Hf1 La1 (space group Pm-3m) by r2SCAN+SOC -> mean atomic volume 28 Å^3/atom
BiTeSe3 (space group P21/m), at 6 GPa by DFT-PBEsol (remark: doubtful: it relaxed to a cell whose proportions differ from the given one's by over 8%) -> mean atomic volume 25 Å^3/atom
Co2 Fe1 Zn1 (space group Fm-3m) by DFT-HSE06 -> mean atomic volume 13 Å^3/atom
Al3 Cu1 Ni1 Pt1 (space group Pmm2), at 5 GPa by AM05 -> mean atomic volume 15 Å^3/atom
O6 Sr2 Ti1 W1 (space group C2/m) by HISS -> mean atomic volume 12 Å^3/atom
Ag1 C1 Sc2 Sn1 (space group P4/mmm) by DFT-r2SCAN -> mean atomic volume 18 Å^3/atom
C8H18N2S4 (space group C2/m) by r2SCAN+D3(BJ)-ATM -> mean atomic volume 11 Å^3/atom
Co3 Ta2 V1 (space group P6_3/mmc) by DFT-PBEsol -> mean atomic volume 13 Å^3/atom